DFT results

formula & symmetry & functional & result & lab value \\
\hline
NaZnP & #62 & a calculation of effective masses (r2SCAN on HSE06+D3's structure, without spin-orbit coupling) & hole effective mass in the lightest direction 0.72 m_e; hole effective mass in the heaviest direction 0.91 m_e; separation ΔE between the top valence band and the next lower band at the hole band edge 0.02 eV; smallest splitting between the lowest and next conduction bands near the conduction band minimum 0.00 eV; minimum VB1–VB2 splitting over states near the VBM 0.00 eV; r2SCAN mean effective mass m* of the heavier carrier type 0.79 m_e & - \\
PbSnS$_2$ & #26 & HSE06 & calculated smallest valence-to-conduction band separation at the same k-point 0.20 eV & - \\
LiTb$_2$CdPb$_2$ & #156 & PBEsol, quasi-harmonic to first order & direction-averaged linear CTE at room temperature from PBEsol 15.9 ppm/K; average linear thermal expansion coefficient from 300 to 1000 K calculated with PBEsol 16.4 ppm/K; GGA-PBEsol mean Grüneisen coefficient at room temperature 1.63; (∂P/∂T)_V at room temperature from PBEsol 2.68 MPa/K & - \\
rhombohedral BaTiO3 & R3m & HSE06 & static dielectric constant ε$_0$ 35.0 & static permittivity 500 (trigonal perovskite, 173 to 203 K, approximate, below 100 MHz) \\
Sn$_3$(PO$_4$)$_2$ & #14 & HSE06 & calculated smallest valence-to-conduction band separation at the same k-point 3.39 eV; calculated band gap including spin-orbit coupling 3.34 eV & - \\
Rb$_2$Au & #225 & r2SCAN & magnetic moment per atom 0.26 μ_B/atom & - \\
Cs$_2$GeCl$_4$ & #63 & r2SCAN+rVV10 & E$_{form}$ -1.80 eV atom⁻¹ & - \\
Ca$_4$HF$_8$ & #166 & r2SCAN & magnetic moment per atom 0.00 μ_B/atom & - \\